Simulation summary

Within LDA, CaZnSn (space group P6₃/mmc) is found to have an E_f of -0.53 eV/atom.